With HSE06 hybrid DFT, we obtain for a Se_{Sb} center in Al8SbAs7 in F-43m, #216 (ordered alloy) (remark: this method missed its lab check) a highest thermodynamically stable charge state of 1 e and a minimum stable charge q_min of 0.00 e. Calculations on Ge on Si's site in Si2N2O in Cmc21 (net spin 1 μB at charge -1 and 0 μB at charge -2) with HSE06 hybrid DFT (remark: one charge is never the lowest (negative U); it has rearranged away from the named sites; the same atoms are lower as another defect; such energies were too low in their lab check) yield a vertical photoionization energy for electron emission from charge state -2 of 3.92 eV and a vertical emission energy for radiative hole capture at charge state -2 of 2.68 eV. With r²SCAN+rVV10, we obtain for an adsorbed Mg monomer on fully H-capped Si(111) (one H per topmost Si) a distance to the closest H atom at the energetically most favorable site of 3.31 Å, a height above the topmost atom of the clean surface at the most stable adsorption site of 2.48 Å, a Bader charge at the most stable site of 0.07 e and an adatom local spin magnetic moment, magnitude, by Hirshfeld analysis at the energetically most favourable site of 0.00 μ_B. With DFT (PBEsol), we obtain for Ni randomly substituted for Ru in ruthenium (Ru) in P6_3/mmc, #194 (c = 12.0/100 per lattice site) a minimum Ni–Ni nearest-neighbor distance of 2.56 Å, a d_min(Ni–Ru) of 2.55 Å and a minimum Ru–Ru nearest-neighbor distance of 2.56 Å. Calculations on O vacancy near the amorphous Al2O3/amorphous SiO2 interface (0.9 Å into the amorphous SiO2 from interface 1, total charge 0, reaction: Si-Si + HF → Si-F + H-Si) with HISS (remark: one path at one site in one model; not checked against measurements) yield an activation energy of the forward reaction of 2.04 eV, a back-reaction barrier, E_b,rev of 2.04 eV and a reaction energy of 0.00 eV. With ωB97M-V/SMD//B3LYP-D4, we obtain for the intermediate in the aqueous cleavage of the Si-O bond of Si(CH3)(OH)2-OSiH3 (a cluster model of a low-k organosilicate) by water (4 further explicit waters, in pure water, associative path; at this point: adduct) a WBI of the Si–O bond to the leaving group of 0.48, a net atomic charge of the silicon centre from intrinsic atomic orbitals of 1.77 e and an IAO-derived partial atomic charge on the O being displaced of -1.02 e. With HSE06 ΔSCF on r²SCAN geometries, we obtain for an O atom (neighbours Ga at 1.86 Å (which has 4 O), Ga at 1.93 Å (4 O), Ga at 1.97 Å (4 O); 1.86 Å from the defect) at an O vacancy (charge +2; the missing O was bonded to 2 Ga and 1 Zn; nearest metals Ga at 2.0 Å, Ga at 2.4 Å, Zn at 2.7 Å, Ga at 3.5 Å and Ga at 3.7 Å) in amorphous oxide of Ga and Zn in the atomic ratio 1:1 (remark: not checked against measurements; a learned potential made the glass; without the cell's charged background, about 0.2 eV higher per unit of positive charge) an O 1s binding energy relative to the average for oxygen in the defect-free film of 0.94 eV. With r²SCAN+rVV10 on rescaled rev-vdW-DF2 geometries, we obtain for a single Hf-for-Si substitution in the top atomic plane of the Mo/Si-terminated tetragonal MoSi2(110) slab (remark: the same calculation in rev-vdW-DF2 missed its lab check on pure metals) an energy to replace one silicon atom with hafnium using the elemental solids as reservoirs of 0.10 eV and a ΔE_seg (this site minus the equivalent site at 4.5 Å depth) of -1.51 eV. Calculations on the band of the bend of CH bonded to two C (mixed with the C-C stretch of CH bonded to two C; the highest in wavenumber of 8 such; one mode per cell) at the reacting site after the step O-H* + SiPh(OMe)3 → O-SiPh(OMe)2* + MeOH on α-cristobalite SiO2(101) with 4.9 single silanols per nm² (1.6 nm² cell) with r²SCAN+rVV10 (remark: the product may have lower forms) yield a proportion of the band due to the named motion of 63 %. Calculations on a Ga atom (bonded to 4 O; 2.68 Å from the defect) at an O vacancy holding one H (charge -1; as H on metal; the missing O was bonded to 1 In and 2 Ga; nearest metals Ga at 1.4 Å, Ga at 1.6 Å, In at 2.4 Å, Ga at 2.9 Å and Ga at 3.4 Å) in amorphous In-Ga oxide (In:Ga = 1:5) with r2SCAN meta-GGA (remark: not checked against measurements; a learned potential made the glass; metals trap two of the electrons, and in HSE06 such forms are almost never as stable as charge +1; without the cell's charged background, about 0.2 eV higher per unit of positive charge; with the core hole its sign may differ) yield an initial-state gallium 1s core-electron binding energy minus its mean value in the film without defects of -0.37 eV and an initial-state ΔBE(Ga 1s) vs. the same atom without the defect of -0.15 eV. With r²SCAN-D4/SMD//B3LYP-D4, we obtain for the wet-etch reaction in which liquid water breaks the Si-Si bond of silicon modeled as a SiH2(SiH3)-SiH3 cluster (direct mechanism in pure water, no adduct, 4 extra explicit H2O) (remark: this method missed its lab check) a reactant-complex free energy at 25 °C, referenced to the free reactants of 25.8 kJ/mol, a ΔG_TS vs. isolated reactants (Si–O formation + Si–Si scission + 4 H transfers, T = 25 °C) of 119.2 kJ/mol and a ΔG(separated reactants → product complex) at 25 °C of -35.1 kJ/mol. Calculations on the reaction of H2O with Si(OH)3(CF3) in water to give CHF3 and Si(OH)4 (1 M in pure H2O, no dissociation, no explicit solvent waters) with DLPNO-CCSD(T)/CBS//B3LYP-D4 plus ωB97M-V/SMD solvation (remark: checked against only a few measurements) yield a reaction Gibbs energy Δ_rG at 25 °C of -138.6 kJ/mol.